| compound | space group | method | result |
|---|---|---|---|
| CuAg2PO4 | P-1 | r2SCAN+rVV10 | density 6.04 g/cm³; energy above competing phases 38 meV/atom; cohesive energy 4.48 eV/atom; states at Fermi level 0.08 per eV per atom |
| ZrCaO | P-3m1 | r²SCAN | density 4.41 g/cm³; energy above competing phases 357 meV/atom; cohesive energy 5.33 eV/atom; states at Fermi level 0.43 per eV per atom |
| Pd3NiS | R-3c | r²SCAN | density 9.93 g/cm³; energy above competing phases 47 meV/atom; cohesive energy 4.16 eV/atom; states at Fermi level 0.77 per eV per atom |
| Ti3GaN4 | Pm | r²SCAN | density 5.27 g/cm³; energy above competing phases 192 meV/atom; cohesive energy 5.93 eV/atom; states at Fermi level 0.28 per eV per atom |
| FeZnBi2Te5 | P2/c | r2SCAN+rVV10 | density 6.84 g/cm³; energy above competing phases 45 meV/atom; cohesive energy 2.94 eV/atom |
| Cr3Ge2Te4 | Cm | r²SCAN | density 5.67 g/cm³; energy above competing phases 424 meV/atom; cohesive energy 2.97 eV/atom; states at Fermi level 0.26 per eV per atom |
| Ca2Ga(CN2)2N | R3m | r²SCAN | density 3.02 g/cm³; energy above competing phases 223 meV/atom; cohesive energy 5.35 eV/atom |
| Cu5YS4 | C2/m | r2SCAN+rVV10 | density 5.48 g/cm³ |